First-principles data

francium sodium iodide FrNa$_4$I$_5$ [#12] | r2SCAN+rVV10 | ΔH$_f$ -1.5 eV/atom
calcium nickel silicide Ca$_3$Ni$_4$Si$_4$ [#71] | r²SCAN | ΔH$_f$ -0.6 eV/atom
YHfZn$_{17}$ intermetallic [#160] | r²SCAN | ΔH$_f$ -0.2 eV/atom
rubidium cerium dysprosium sulfide Rb$_2$Ce$_2$DyS$_6$ [#12] | r2SCAN+rVV10 | ΔH$_f$ -2.1 eV/atom
ZrMo2Fe9 [R-3m] | r²SCAN | ΔH$_f$ 0.1 eV/atom
Pr$_2$Co$_2$SiC [#71] | r²SCAN | ΔH$_f$ -0.4 eV/atom
monoclinic Eu1 K2 P2 S7 [C2] | r2SCAN+rVV10 | ΔH$_f$ -1.1 eV/atom
Cs6Pb2O5 [P-1] | r2SCAN+rVV10 | ΔH$_f$ -1.4 eV/atom
calcium lanthanum vanadium oxide CaLa$_3$VO$_8$ [#63] | r²SCAN | ΔH$_f$ -3.4 eV/atom
Y3ScIr8 [R3m] | r²SCAN | ΔH$_f$ -0.9 eV/atom
scandium gallium sulfide Sc$_5$GaS$_4$ [#87] | r²SCAN | ΔH$_f$ -1.8 eV/atom
Mg$_2$Pd$_3$Sn intermetallic [#65] | r²SCAN | ΔH$_f$ -0.7 eV/atom
KScGeS$_4$ [#11] | r2SCAN+rVV10 | ΔH$_f$ -1.3 eV/atom
ScSi$_4$B$_{18}$C [#12] | r²SCAN | ΔH$_f$ -0.2 eV/atom
strontium iron palladium phosphide SrFePdP [#129] | r²SCAN | ΔH$_f$ -0.7 eV/atom
Ta$_4$Co$_3$ intermetallic [#191] | r²SCAN | ΔH$_f$ -0.1 eV/atom
TaPt$_{12}$Sn$_3$ intermetallic [#123] | r²SCAN | ΔH$_f$ -0.5 eV/atom
scandium silver antimonide ScAgSb$_2$ [#129] | r²SCAN | ΔH$_f$ -0.5 eV/atom
RhZnIn intermetallic [#63] | r²SCAN | ΔH$_f$ -0.4 eV/atom
MgZn$_2$Ga$_6$ intermetallic [#15] | r²SCAN | ΔH$_f$ 0.0 eV/atom
Cs2GdYTe4 [P-3m1] | r2SCAN+rVV10 | ΔH$_f$ -1.7 eV/atom
sodium gold hafnium telluride NaAu$_3$HfTe$_4$ [#215] | r2SCAN+rVV10 | ΔH$_f$ -0.5 eV/atom
lithium silver gold bromide LiAg$_2$AuBr$_6$ [#1] | r2SCAN+rVV10 | ΔH$_f$ -0.6 eV/atom
rubidium calcium gallium oxide RbCa$_2$GaO$_4$ [#63] | r²SCAN | ΔH$_f$ -2.6 eV/atom
YbNiCu$_4$ intermetallic [#216] | r²SCAN | ΔH$_f$ -0.1 eV/atom
Pd2CuGe4 [R-3m] | r²SCAN | ΔH$_f$ -0.1 eV/atom
CaGa2Ge2 [P-3m1] | r²SCAN | ΔH$_f$ -0.4 eV/atom
Cs$_2$CrBr$_2$Cl$_2$ [#64] | r2SCAN+U+rVV10 | ΔH$_f$ -1.8 eV/atom
barium scandium vanadium oxide Ba$_2$ScVO$_6$ [#225] | r²SCAN | ΔH$_f$ -3.2 eV/atom
Ge$_3$O$_4$ [#55] | r²SCAN | ΔH$_f$ -1.4 eV/atom
LaScIn [P4/nmm] | r²SCAN | ΔH$_f$ -0.5 eV/atom
Sr8RhPdAu2 [P2/m] | r²SCAN | ΔH$_f$ -0.5 eV/atom